Q: What does r2SCAN with HSE06's shift give for amorphous Zr52Si48 oxide (remark: a learned potential made the glass)?
A: The theoretical optical band gap (Tauc) is 5.43 eV and the optical constant n at 633 nm is 1.851.

Q: What does r2SCAN with HSE06's shift give for a-Ge-Si-Te-Se (21 at.% Si, 21 at.% Te and 18 at.% Se, balance Ge) (remark: a learned potential made the glass; this method failed a lab check: Tauc gap, between like materials)?
A: The theoretical optical band gap (Tauc) is 0.652 eV.